DD-RSH-CAM predicts that Na2PbI4 (Cmmm, orthorhombic) ((001) in-plane biaxial strain of +1.2%) has a computed smallest direct gap of 4.664 eV.

r²SCAN gives BaCaTe2 (P4/mmm) an energy of formation of -1.93 eV per atom.

PET-OMAD-S+D3(BJ) (machine-learned potential) gives gamma-GaSe (R3m, rhombohedral) (+4.5% shear deformation between [11-20] and [1-100]) a lowest optical phonon at the zone centre (negative if imaginary) of 49.91 cm⁻¹.

HSE12 predicts that ErCoCu (Imma) (remark: doubtful: it relaxed to a cell whose proportions differ from the given one's by over 8%) has a net moment of 1.37 μB per atom.